Crystal  Case  Functional  Remark  ⁹¹Zr isotropic hyperfine coupling constant [MHz]
baddeleyite (zirconium dioxide)  As_O center, charge +2, spin 1/2, on the O site with 3 Zr at a mean 2.09 Å, about C1 symmetry, nucleus: Zr with 6 O at 2.05 to 2.21 Å and 1 As at 2.58 Å, 2.58 Å from the atom with the most spin  hybrid DFT (HSE06)  this charge is never the stable one; the isotropic part is numerically unsure by about 3 MHz; the isotropic part lacks core polarization  -6.85